| Formula | Space group | System | Theory | Remark | Mean electron effective mass [m_e] |
|---|---|---|---|---|---|
| GaAlP2 | #160 | +3% biaxial strain in the (11-20) plane | GGA-PBE | doubtful | 0.36 |
| ordered inverse spinel Mg2TiO4 | - | -1.5% biaxial strain in the (001) plane | GGA-PBE | - | 3.53 |
| Sn5S8Se2 | #164 | P-3m1 order with 20% unlike pairs | PBE+D3(BJ) | - | 0.42 |
| H2SeO3 | P1 | at 4 GPa | rev-vdW-DF2 | - | 0.95 |